iron at the coincidence-lattice interface of molybdenum (110) with the titanium-terminated (111) face of TiN, most stable site, one solute atom per 0.98 nm², matched at 14:13 surface cells, rotated by 0.8°, TiN strained by 0.2% and -2.7% by r2SCAN (remark: an idealized interface, with no sites tried inside the TiN) -> minimum Fe-Mo distance from the solute 2.68 angstrom, minimum Fe-Ti distance from the solute 2.69 angstrom, minimum Fe-N distance from the solute 3.56 angstrom, Bader charge of solute Fe -0.31 e, magnetic moment of the Fe solute (Hirshfeld) 2.77 μB, Voronoi atomic volume of segregated Fe 15.9 Å³